DFT results

monoclinic Nb8AsP7 (C2), ε_biax = +0.75% in the (001) plane / PET-MAD-S 1.6 (machine-learned potential) / energy relative to the unstrained cell: 2.064 meV/atom / mean in-plane stress, positive in tension: 2.736 GPa